{"compound": "ZrPdAg", "space_group": "#194", "system": "neutral Zr on the Pd site (Zr_Pd), 36-atom supercell", "method": "hybrid DFT (HSE06)", "average DOS within approximately ±0.4 eV of the Fermi level [states/eV per atom]": 0.608}
{"compound": "LaIr2GeP", "space_group": "#129", "system": "neutral missing Ir atom (v_Ir) (5-fold site), 30-atom supercell", "method": "r2SCAN+SOC", "average DOS within approximately ±0.4 eV of the Fermi level [states/eV per atom]": 0.489}
{"compound": "HfZr2TaN4", "space_group": "#187", "system": "neutral Hf on the Ta site (Hf_Ta), 32-atom supercell", "method": "HSEsol", "average DOS within approximately ±0.4 eV of the Fermi level [states/eV per atom]": 0.255}
{"compound": "LaTa2N4", "space_group": "Cmcm", "system": "Lu substituting for La, 1 in 6", "method": "DFT (r2SCAN)", "average DOS within approximately ±0.4 eV of the Fermi level [states/eV per atom]": 0.162}
{"compound": "linzhiite (FeSi2)", "system": "Fe-site Cr (Cr_Fe), on 1 of 8 sublattice sites", "method": "DFT (PBEsol)", "average DOS within approximately ±0.4 eV of the Fermi level [states/eV per atom]": 0.359}
{"compound": "Ca3Cu6As3Sb2P", "space_group": "#157", "method": "SCAN", "average DOS within approximately ±0.4 eV of the Fermi level [states/eV per atom]": 0.548}
{"compound": "PuGa6", "space_group": "#125", "system": "Pu-site Hf (Hf_Pu), on 1 of 4 sublattice sites", "method": "DFT (PBEsol)", "remark": "not the ground state", "average DOS within approximately ±0.4 eV of the Fermi level [states/eV per atom]": 0.914, "electron spin polarization in an energy window around EF [%]": 71.66, "net magnetic moment of the simulation cell (spin only) [μB]": 16.3, "largest single-site spin moment (m_max) [μB]": 4.981}
{"compound": "rock salt GaTe", "space_group": "#225", "system": "Ga-site Zn (Zn_Ga), on 1 of 27 sublattice sites", "method": "DFT (r2SCAN)", "remark": "doubtful", "average DOS within approximately ±0.4 eV of the Fermi level [states/eV per atom]": 0.429}
{"compound": "ZrCo3Si2", "space_group": "#12", "method": "DFT (r2SCAN)", "average DOS within approximately ±0.4 eV of the Fermi level [states/eV per atom]": 0.629}
{"compound": "SrPdSi3", "space_group": "#107", "method": "r2SCAN+SOC", "average DOS within approximately ±0.4 eV of the Fermi level [states/eV per atom]": 0.312}
{"compound": "Hf3Zr3CoSb2", "space_group": "#189", "system": "Hf-site Sc (Sc_Hf), 16.7% Sc-doped", "method": "BLYP", "average DOS within approximately ±0.4 eV of the Fermi level [states/eV per atom]": 0.915}
{"compound": "1T'-TaTe2", "system": "Ta-site Ti (Ti_Ta) (site 1 of 2), on 1 of 9 sublattice sites", "method": "TM", "average DOS within approximately ±0.4 eV of the Fermi level [states/eV per atom]": 0.446}
{"compound": "HfNb5C4", "space_group": "P-1", "system": "neutral Hf-on-Nb antisite (site 1 of 3), 30-atom cell", "method": "r2SCAN+SOC", "average DOS within approximately ±0.4 eV of the Fermi level [states/eV per atom]": 0.414}
{"compound": "Mg2AuAg", "space_group": "P4/mmm", "method": "BLYP", "average DOS within approximately ±0.4 eV of the Fermi level [states/eV per atom]": 0.280}
{"compound": "Zr5Ru", "space_group": "#123", "system": "Zr-site Hf (Hf_Zr) (site 3 of 3), on 1 of 20 sublattice sites", "method": "r2SCAN+SOC", "average DOS within approximately ±0.4 eV of the Fermi level [states/eV per atom]": 1.061}
{"compound": "In4NPAs2", "space_group": "#111", "system": "neutral missing N atom (v_N), 32-atom supercell", "method": "DFT (PBEsol)", "average DOS within approximately ±0.4 eV of the Fermi level [states/eV per atom]": 0.156}
{"compound": "Pd6Sb2P", "space_group": "#157", "system": "neutral missing Pd atom (v_Pd) (12-fold site), 27-atom supercell", "method": "DFT (r2SCAN)", "average DOS within approximately ±0.4 eV of the Fermi level [states/eV per atom]": 0.507}
{"compound": "MnFeCo2", "space_group": "#119", "method": "DFT (PBEsol)", "remark": "doubtful", "average DOS within approximately ±0.4 eV of the Fermi level [states/eV per atom]": 1.185, "electron spin polarization in an energy window around EF [%]": -21.23, "largest single-site spin moment (m_max) [μB]": 2.247}
{"compound": "Co3Ni3Cu", "space_group": "#176", "method": "r2SCAN+rVV10", "average DOS within approximately ±0.4 eV of the Fermi level [states/eV per atom]": 0.926, "electron spin polarization in an energy window around EF [%]": -68.85, "largest single-site spin moment (m_max) [μB]": 1.999}
{"compound": "InBi4Se7", "space_group": "#164", "method": "rVV10", "remark": "doubtful: the average over energy may be far from the value at the Fermi level itself, and can even change the other way", "average DOS within approximately ±0.4 eV of the Fermi level [states/eV per atom]": 0.244}
{"compound": "Sn7Ge2Si5", "space_group": "Imm2", "method": "EV93", "average DOS within approximately ±0.4 eV of the Fermi level [states/eV per atom]": 0.096}
{"compound": "ScZrGa4", "space_group": "#44", "method": "DFT (r2SCAN)", "average DOS within approximately ±0.4 eV of the Fermi level [states/eV per atom]": 0.381}
{"compound": "InAu2Bi", "space_group": "#59", "method": "vdW-DF-C09", "average DOS within approximately ±0.4 eV of the Fermi level [states/eV per atom]": 0.383}
{"compound": "PdAsS", "space_group": "P213", "method": "mBEEF", "average DOS within approximately ±0.4 eV of the Fermi level [states/eV per atom]": 0.428}